Simulation summary

crystal & theory & remark & energy penalty for substitutional occupancy by O relative to its most stable state there [eV] & energy of interstitial O above the most favourable O configuration there [eV] \\
\hline
O lattice diffusion in face-centred cubic Cu & DFT (r2SCAN) & this method missed its lab check & 0.28 & 0.00 \\